Relaxed structures from a DFT study of P on In's site near the interface of Al2O3 on In-terminated InP(001)

They can include metastable forms and reference structures, such as a clean host or a free molecule. Learned potentials proposed many of the starting structures, and made any amorphous part.

A periodic cell (Al116H4In111O196P97, charge -2), relaxed in HSE06:
524
Lattice="11.8136 11.8136 0 -11.8136 11.8136 0 0.3338 0.4991 31.6408" pbc="T T T"
In -5.382 5.701 0.024
In -5.376 17.512 0.013
In -2.826 3.054 0.148
O -3.966 10.817 0.084
O 7.86 10.811 0.101
In -11.302 11.949 0.073
In 0.499 11.944 0.074
In 2.759 3.308 0.23
In -0.322 6.314 0.18
In -2.832 14.87 0.156
In 2.736 15.126 0.229
In -0.325 18.119 0.17
In 6.069 11.843 0.43
In -5.754 11.852 0.412
In -2.909 9.226 0.876
In 8.916 9.219 0.893
In -8.88 9.103 0.988
In 2.931 9.102 0.989
P 4.518 4.745 1.566
P 4.509 16.554 1.567
P -1.526 4.65 1.697
P -4.404 13.582 1.702
P 7.417 13.585 1.702
P -1.53 16.465 1.7
P 1.543 1.713 1.821
P 1.36 7.427 1.849
P -4.497 7.482 1.773
P 7.317 7.476 1.771
P 1.531 13.525 1.822
P 1.359 19.239 1.841
P -1.194 10.768 1.856
P 10.632 10.766 1.857
P -7.263 10.643 2.04
P 4.546 10.64 2.046
In 0.011 3.201 3.184
In 3.062 6.08 3.22
In -2.853 12.119 3.211
In 8.967 12.117 3.205
In 0.003 15.014 3.19
In -5.914 15.081 3.154
In 5.898 15.08 3.151
In 3.058 17.895 3.22
In -2.963 6.097 3.257
In 0.035 9.119 3.318
In -2.967 17.906 3.263
In 0.04 20.927 3.32
In -5.835 8.995 3.364
In 5.977 8.987 3.36
In -8.84 12.147 3.386
In 2.967 12.15 3.385
P -1.447 1.78 4.74
P -4.435 4.647 4.736
P 1.541 4.631 4.683
P -1.458 7.591 4.718
P -4.321 10.577 4.69
P 7.496 10.57 4.677
P -7.283 13.598 4.749
P -1.452 13.594 4.749
P 4.528 13.596 4.744
P 1.535 16.446 4.684
P -4.435 16.458 4.744
P -1.459 19.402 4.719
P -7.395 7.596 4.777
P 4.422 7.592 4.779
P -10.268 10.569 4.792
P 1.543 10.57 4.792
In 0.024 0.263 6.197
In -2.929 3.211 6.223
In 2.999 3.202 6.222
In -5.873 6.138 6.227
In 0.07 6.132 6.167
In 5.94 6.134 6.234
In -2.893 9.1 6.209
In 8.917 9.096 6.206
In -5.821 12.049 6.182
In 5.991 12.037 6.164
In 0.025 12.077 6.202
In -2.932 15.024 6.239
In 2.996 15.017 6.218
In 0.065 17.946 6.173
In -8.812 9.11 6.273
In 3.004 9.111 6.269
P 1.516 1.723 7.679
P -1.422 4.684 7.667
P 4.462 4.672 7.705
P -4.392 7.64 7.675
P 1.512 7.614 7.681
P 7.421 7.637 7.681
P -7.312 10.601 7.689
P -1.434 10.587 7.681
P 4.514 10.591 7.687
P 10.377 10.585 7.672
P -4.383 13.522 7.702
P 1.521 13.536 7.682
P 7.427 13.516 7.672
P -1.425 16.5 7.68
P 4.461 16.487 7.695
P 1.504 19.43 7.686
In -2.897 6.168 9.143
In 5.955 15.002 9.144
In 0.04 3.202 9.163
In 2.991 6.154 9.171
In -5.855 9.114 9.18
In 0.039 9.102 9.15
In 5.956 9.098 9.192
In -8.818 12.066 9.164
In -2.902 12.052 9.185
In 3.016 12.069 9.155
In 8.898 12.051 9.159
In -5.863 15.01 9.173
In 0.043 15.015 9.169
In -2.9 17.984 9.16
In 2.993 17.97 9.166
In 0.028 20.919 9.155
P -4.382 4.682 10.592
P 1.496 4.706 10.637
P -7.334 7.617 10.629
P -1.422 7.626 10.628
P 1.523 10.585 10.601
P -7.35 13.549 10.636
P -1.421 13.533 10.648
P 10.365 13.538 10.622
P 4.478 13.558 10.631
P -4.38 16.506 10.624
P 1.508 16.515 10.633
P -1.427 19.446 10.645
P 1.489 22.41 10.616
P 4.485 7.592 10.656
P -4.384 10.585 10.655
P 7.44 10.577 10.651
In -2.905 3.236 12.09
In 2.987 3.235 12.091
In -2.899 9.092 12.115
In 2.955 9.071 12.069
In 8.915 9.098 12.14
In 11.804 12.043 12.125
In -5.857 12.091 12.128
In 0.07 12.05 12.127
In 5.975 12.095 12.102
In -2.897 15.045 12.11
In 3.014 15.069 12.101
In 5.97 17.948 12.114
In 2.964 20.909 12.065
In 5.968 6.122 12.172
In 0.027 6.162 12.156
In 0.05 17.981 12.151
P 1.41 1.836 13.512
P -7.384 10.574 13.482
P 4.458 10.555 13.466
P 1.538 13.597 13.543
P 4.495 4.604 13.639
P -1.464 4.69 13.627
P -4.322 7.559 13.569
P 7.482 7.593 13.626
P 1.497 7.654 13.629
P -1.424 10.564 13.567
P 10.37 10.55 13.641
P -4.364 13.59 13.571
P 7.441 13.603 13.564
P -1.41 16.483 13.609
P 4.459 16.537 13.612
P 1.514 19.478 13.609
In -8.934 12.093 14.828
In -5.774 9.162 14.913
In 3.025 12.063 14.915
In 2.99 6.119 15.029
In 5.972 9.168 14.957
In -2.887 12.08 15.038
In 8.902 12.116 15.049
In -0.03 3.222 15.149
In -0.074 9.057 15.138
In 0.076 15.024 15.115
In 5.931 15.038 15.07
In 3.012 18.062 15.126
In -2.905 6.121 15.191
In -5.832 14.937 15.191
In -2.85 17.918 15.162
In 0.011 20.843 15.183
P -4.624 10.865 16.331
P 4.591 7.582 16.428
P 1.398 10.759 16.383
P -7.365 13.255 16.447
P 4.645 13.298 16.436
P 1.434 22.559 16.41
P -7.285 7.786 16.485
P 7.265 10.77 16.451
P -1.374 13.523 16.55
P 1.473 4.765 16.569
P 10.361 13.494 16.636
P -4.326 16.405 16.645
P 1.591 16.516 16.561
P 7.362 16.459 16.661
P -1.31 19.269 16.723
P -1.434 7.554 16.77
In 2.935 9.102 17.429
In 8.808 9.104 17.502
In -3.182 9.259 17.54
In -8.276 9.889 17.559
In -8.88 14.828 17.625
In 3.044 14.752 17.65
In 6.332 6.424 17.928
In -5.623 6.548 17.949
In 0.305 0.444 18.135
In 0.25 12.322 18.142
In 8.777 14.827 18.138
P -6.678 11.974 18.224
In -2.722 14.972 18.212
O 1.528 19.761 18.293
O 1.461 7.948 18.367
In 6.036 12.158 18.442
In 0.332 6.223 18.45
In 0.61 17.984 18.47
O 7.277 8.108 18.568
O -4.652 8.205 18.617
O 1.451 2.051 18.764
O 1.511 13.844 18.781
H -1.825 16.299 18.901
O 7.751 13.216 19.136
O -7.446 15.113 19.111
O -3.491 13.44 19.194
O 4.42 15.107 19.164
H -2.242 4.046 19.277
O 2.699 10.108 19.303
O 8.623 10.205 19.333
O -9.244 10.237 19.423
O -3.259 10.226 19.436
O 3.367 5.971 19.65
O -7.615 12.417 19.615
Al 1.302 9.008 19.746
O 3.352 17.763 19.688
Al 1.328 20.776 19.661
O 5.638 10.239 19.811
O 4.317 12.471 19.754
O 0.652 4.598 19.885
Al 7.133 9.275 19.898
O 0.744 16.399 19.929
O -5.765 17.612 19.932
Al 4.575 4.796 19.966
Al -4.789 9.324 20.006
O -0.396 9.346 20.03
O 11.479 11.785 20.046
Al 4.585 16.614 20.004
O 6.041 17.636 19.95
O -0.385 21.134 20.008
O -0.297 11.783 20.059
Al 1.077 2.922 20.232
O -6.391 9.982 20.217
Al 1.125 14.719 20.249
Al 10.096 10.604 20.298
Al -1.752 10.658 20.333
Al 3.977 10.821 20.317
Al -7.913 10.761 20.481
O -0.155 6.931 20.618
Al -7.413 14.035 20.661
Al 4.36 14.02 20.743
O -0.113 18.726 20.655
Al -3.778 13.241 20.875
Al 7.94 13.211 20.948
O -0.435 2.451 21.02
O -5.549 13.96 21.027
O -0.401 14.269 21.022
Al 3.05 6.783 21.115
O 2.229 8.301 21.097
O 6.228 13.96 21.128
Al 3.065 18.618 21.14
O 2.229 20.127 21.098
O 2.564 2.902 21.21
O 2.592 14.713 21.247
O 9.498 12.24 21.33
Al 0.394 5.486 21.374
O -4.617 8.167 21.409
O 7.128 8.2 21.361
O -2.245 12.233 21.391
Al 0.436 17.291 21.402
Al -5.633 6.697 21.525
Al 6.169 6.68 21.503
Al -0.87 8.341 21.514
O -7.081 15.78 21.542
Al -0.865 20.121 21.487
O 4.746 15.803 21.59
O -2.279 21.327 21.592
O -2.242 9.557 21.659
Al 11.338 12.568 21.745
O -3.282 14.889 21.737
O 8.502 14.851 21.692
Al -0.446 12.579 21.784
O 3.159 10.622 21.985
Al -1.592 3.238 22.138
O 2.068 5.627 22.104
O 4.506 6.883 22.115
O -8.737 10.625 22.093
O 7.282 11.933 22.14
O -4.476 11.95 22.087
Al -5.102 15.441 22.067
Al 6.659 15.462 22.121
O 4.518 18.7 22.146
O -7.536 12.875 22.18
Al -1.559 15.05 22.151
O 2.101 17.45 22.157
O 4.259 12.947 22.343
O -0.93 4.873 22.393
O -0.889 16.676 22.417
O -10.624 12.718 22.534
O -4.921 17.218 22.514
O 6.892 17.226 22.547
Al 3.027 4.053 22.555
Al 2.137 9.233 22.622
O 1.224 12.695 22.55
Al 3.043 15.871 22.593
O -1.997 19.169 22.631
Al 2.076 21.024 22.644
O -1.964 7.378 22.66
Al -3.361 8.548 22.695
O 0.327 9.027 22.702
Al -5.854 12.838 22.706
Al -3.379 20.349 22.663
O 0.275 20.821 22.711
Al 5.932 12.861 22.803
Al -2.865 11.488 23.003
Al 8.926 11.489 22.995
Al 2.836 12.112 22.995
Al -8.993 12.17 22.956
O 10.819 11.442 23.193
O -0.963 11.462 23.268
O -0.896 2.322 23.483
O -0.858 14.11 23.474
O -5.37 14.439 23.5
Al -1.6 5.998 23.65
O 6.475 14.459 23.568
Al -1.59 17.809 23.637
O 1.564 3.711 23.744
O 4.102 4.731 23.831
O 2.859 8.074 23.779
O 8.505 9.947 23.846
O 1.586 15.512 23.772
O 2.831 19.879 23.797
Al 0.95 2.039 23.927
Al 3.778 6.536 23.927
O -3.312 9.963 23.878
O 4.117 16.542 23.871
Al 3.78 18.353 23.942
O -4.242 7.68 24.05
O 7.55 7.674 24.013
Al -0.058 10.195 23.997
Al 0.994 13.83 23.956
Al -0.102 22.002 23.992
Al -4.603 5.983 24.235
O 1.772 10.3 24.246
O -3.025 12.901 24.152
O 8.788 12.885 24.166
Al -4.578 17.777 24.199
O 1.691 22.085 24.295
O -2.907 16.975 24.438
O -2.915 5.166 24.453
O -5.709 12.215 24.525
O 2.76 13.018 24.545
O -9.027 13.066 24.487
O -0.135 6.329 24.609
O 6.112 12.223 24.588
O -0.139 18.151 24.614
Al -4.543 13.529 24.738
Al 7.288 13.524 24.792
Al 1.143 5.073 24.862
O 5.237 6.788 24.88
Al 1.142 16.888 24.869
O 5.247 18.617 24.889
Al -1.567 13.426 25.094
Al 10.235 13.444 25.113
Al 2.373 8.934 25.247
Al -3.682 8.938 25.299
Al 8.134 8.932 25.28
Al 2.34 20.74 25.264
O 0.214 1.406 25.403
O 2.582 5.91 25.381
O -0.84 9.538 25.43
O 0.221 13.24 25.43
Al -6.835 16.443 25.373
Al 4.984 16.419 25.403
O -5.078 16.561 25.384
O 6.737 16.571 25.425
O 2.577 17.724 25.401
O -0.881 21.355 25.433
O 6.317 9.547 25.589
O -5.501 9.553 25.602
O -2.4 7.572 25.772
O -2.426 19.379 25.759
Al -3.353 4.117 25.913
Al -0.486 7.741 25.881
Al -3.359 15.916 25.896
Al -0.501 19.554 25.883
O -1.658 3.304 26.009
Al 5.372 8.133 26.044
Al -5.776 11.247 26.013
Al -8.152 13.239 26.024
O -1.67 15.105 25.999
Al -6.452 8.146 26.058
Al 6.048 11.231 26.061
Al 3.66 13.219 26.06
O -7.263 14.825 26.109
O 4.557 14.804 26.137
O -4.063 14.284 26.203
O 7.777 14.294 26.239
O 1.218 8.286 26.383
O 3.699 8.726 26.368
O 1.192 20.093 26.41
O 3.68 20.536 26.376
O 1 4.266 26.45
O -2.116 12.262 26.495
O 9.695 12.273 26.512
O 0.987 16.084 26.46
O -7.274 11.845 26.705
O 4.546 11.828 26.748
O -3.253 9.705 26.903
O 8.548 9.711 26.89
Al -1.576 10.503 26.882
Al 10.227 10.506 26.889
Al 0.722 0.96 26.985
O 4.463 5.341 27.031
Al 0.724 12.779 27.006
O 4.46 17.146 27.044
Al 2.582 5.077 27.134
Al 2.575 16.888 27.144
Al -0.43 3.577 27.25
O -0.747 6.521 27.216
Al -2.51 6.631 27.25
Al -0.445 15.383 27.243
O -0.772 18.335 27.212
Al -2.535 18.441 27.24
O 0.216 22.979 27.249
O 6.517 7.45 27.262
O -5.299 7.457 27.272
O 0.221 11.167 27.25
O 2.364 13.244 27.311
O -9.453 13.253 27.273
O -4.917 12.065 27.389
O 6.907 12.073 27.419
O -3.224 16.849 27.434
O -3.206 5.042 27.452
Al -3.433 13.092 27.563
Al 8.389 13.102 27.598
Al 2.57 8.074 27.751
Al 2.56 19.881 27.762
Al -7.038 15.464 27.87
Al 4.774 15.461 27.894
O -0.29 1.981 28.05
O 1.903 6.412 28.112
O -0.3 13.795 28.06
O 1.893 18.219 28.127
Al 7.633 8.853 28.249
Al 5.513 6.325 28.284
Al -4.174 8.846 28.257
Al 5.513 18.139 28.289
O 3.036 3.786 28.359
O -1.017 9.413 28.423
O 3.033 15.597 28.374
O -1.029 21.235 28.426
Al -6.456 12.178 28.5
Al 5.359 12.177 28.53
Al 0.254 6.12 28.569
O 4.119 7.547 28.565
O -6.961 13.892 28.599
O 4.856 13.892 28.63
Al 0.236 17.93 28.56
O 4.118 19.361 28.57
O -2.993 7.462 28.672
O -5.719 9.679 28.673
O 6.079 9.679 28.651
O -3.302 14.482 28.727
O -5.696 16.437 28.651
O 6.121 16.439 28.66
O -3.004 19.279 28.663
O -0.154 4.417 28.827
Al 0.385 10.361 28.779
O 8.516 14.492 28.761
O -0.177 16.228 28.823
Al 0.383 22.172 28.776
O 1.978 9.523 28.857
Al -8.777 13.733 28.906
Al 3.037 13.735 28.937
Al -3.973 16.056 28.905
Al 7.846 16.068 28.919
O 1.972 21.332 28.865
O -2.639 12.127 29.037
O 9.189 12.136 29.057
O -8.149 11.939 29.297
O 3.667 11.945 29.334
Al -1.185 13.022 29.417
Al 10.653 13.024 29.42
Al -6.66 8.551 29.584
Al 5.152 8.552 29.579
Al -1.816 8.394 29.675
Al -1.826 20.206 29.672
O -0.352 7.095 29.824
O -3.338 9.538 29.76
O 8.463 9.541 29.752
O -0.365 18.908 29.816
O -0.052 11.7 29.911
O -0.037 23.513 29.912
O -5.736 7.079 29.961
O 6.079 7.081 29.954
Al -8.806 10.507 29.957
Al 3.005 10.504 29.963
Al -3.82 11.197 29.964
Al 8.009 11.202 29.981
O -5.402 12.05 30.004
O 6.419 12.038 30.024
O 1.727 2.136 30.132
O 1.712 13.952 30.147
Al 0.565 3.48 30.176
Al 0.542 15.291 30.172
O -3.721 4.823 30.634
O -3.724 16.625 30.622
O -0.918 2.482 30.725
O -7.662 9.382 30.717
O 4.151 9.378 30.718
O -0.939 14.293 30.724
H -7.536 14.831 30.868
H 4.255 14.844 30.862
O 1.281 4.716 31.205
O 1.256 16.532 31.202
O -1.447 8.443 31.428
O 2.103 10.844 31.426
O -9.693 10.858 31.426
O -1.456 20.252 31.424
